Simulation summary

hybrid DFT (HSE06) gives a Cu atom occupying a Si lattice site (CuSi) in zincblende SiGe (an ordered alloy, charge -2, spin 1/2, about Cs symmetry, nucleus: Ge with 1 Cu at 2.32 Å and 3 Si at 2.37 to 2.42 Å, 3.72 Å from the atom with the most spin, mean of 2 alike) a net spin on the atom (in its Voronoi cell) of 0.061 electrons, a net s spin on the atom (in its PAW sphere) of 0.008 electrons, a net p spin on the atom (in its PAW sphere) of 0.029 electrons and a net d spin on the atom (in its PAW sphere) of 0.002 electrons.
r²SCAN on HSE06 geometries gives a F–N defect pair (FO–NO) in monoclinic hafnium(IV) oxide (charge -1, spin 1/2, on the O site with 4 Hf at a mean 2.20 Å and the O site with 3 Hf at a mean 2.08 Å, about C1 symmetry, nucleus: Hf with 7 O at 2.05 to 2.26 Å, 5.65 Å from the atom with the most spin) a net spin on the atom (in its Voronoi cell) of 0.013 electrons.
PBEsol on HSE06 geometries gives a substitutional Cd dopant (CdSi) in elemental silicon-I (charge -1, spin 1/2, about Cs symmetry, nucleus: Cd with 4 Si at 2.48 to 2.61 Å, part of the defect, 2.61 Å from the atom with the most spin) (remark: sensitive to the k-mesh) a net spin on the atom (in its Voronoi cell) of 0.099 electrons.
DD-PBE0 on HSE06 geometries predicts that a vacancy–vacancy defect pair (VGe–VGe) in alpha-germanium (at the measured lattice, charge -3, spin 1/2, about C1 symmetry, nucleus: Ge with 3 Ge at 2.49 to 2.53 Å, 4.29 Å from the atom with the most spin) (remark: probably depends on the cell's size; sensitive to the k-mesh) has a net spin on the atom (in its Voronoi cell) of 0.002 electrons.
hybrid DFT (HSE06) predicts that an O–vacancy defect pair (ON–VN) in β-trisilicon tetranitride (space group No. 176) (charge +1, spin 1/2, on the N site with 3 Si at a mean 1.73 Å and the N site with 3 Si at a mean 1.74 Å, about Cs symmetry, nucleus: Si with 3 N at 1.71 Å, 2.51 Å from the atom with the most spin) (remark: this charge is never the stable one) has a net spin on the atom (in its Voronoi cell) of 0.221 electrons, a net s spin on the atom (in its PAW sphere) of 0.030 electrons, a net p spin on the atom (in its PAW sphere) of 0.074 electrons and a net d spin on the atom (in its PAW sphere) of 0.016 electrons.
DD-PBE0 on HSE06 geometries gives a vacancy–H defect pair (Vac<sub>C</sub>–H<sub>i</sub>) in 4H-carborundum (4H polytype, charge 0, spin 1/2, on the quasi-cubic site of C, about Cs symmetry, nucleus: Si with 1 H at 1.75 Å and 3 C at 1.87 to 1.90 Å, with the most spin) a net spin on the atom (in its Voronoi cell) of 0.264 electrons.
hybrid DFT (HSE06) predicts that an As vacancy defect (VAs) in zincblende gallium monoarsenide (space group No. 216) (charge +2, spin 1/2, about C3v symmetry, nucleus: Ga with 4 As at 2.45 to 2.49 Å, 3.84 Å from the atom with the most spin, mean of 6 alike) (remark: this charge is never the stable one) has a net spin on the atom (in its Voronoi cell) of 0.007 electrons, a net s spin on the atom (in its PAW sphere) of 0.002 electrons, a net p spin on the atom (in its PAW sphere) of 0.003 electrons and a net d spin on the atom (in its PAW sphere) of 0.001 electrons.
r²SCAN on HSE06 geometries gives Ir on Si's site in alpha-quartz SiO2 (space group P3221) (charge 0, spin 3/2, about C1 symmetry, nucleus: Si with 4 O at 1.61 to 1.62 Å, 3.19 Å from the atom with the most spin) a net spin on the atom (in its Voronoi cell) of 0.009 electrons.
r²SCAN on HSE06 geometries predicts that a Fe atom occupying a Zr lattice site (FeZr) in monoclinic zirconium(IV) oxide (space group No. 14) (charge -1, spin 5/2, about C1 symmetry, nucleus: Zr with 7 O at 2.03 to 2.31 Å, 3.83 Å from the atom with the most spin) has a net spin on the atom (in its Voronoi cell) of 0.012 electrons.
r²SCAN on HSE06 geometries predicts that a N vacancy defect (VN) in sinoite (disilicon dinitride oxide) (charge -2, spin 1/2, about C1 symmetry, nucleus: Si with 1 O at 1.63 Å and 3 N at 1.72 to 1.74 Å, 5.13 Å from the atom with the most spin) has a net spin on the atom (in its Voronoi cell) of 0.011 electrons.
DD-PBE0 on HSE06 geometries gives a Cu–vacancy defect pair (CuZn–VZn) in B4 zinc monoxide (charge -1, spin 1, about Cs symmetry, nucleus: Cu with 4 O at 1.82 to 1.93 Å, part of the defect and with the most spin) a net spin on the atom (in its Voronoi cell) of 0.970 electrons.
PBEsol on HSE06 geometries predicts that an O interstitial defect (O<sub>i</sub>) in wurtzite aluminium nitride (charge -1, spin 1/2, about Cs symmetry, nucleus: Al with 4 N at 1.77 to 1.91 Å, 1.77 Å from the atom with the most spin) (remark: this charge is never the stable one) has a net spin on the atom (in its Voronoi cell) of 0.002 electrons.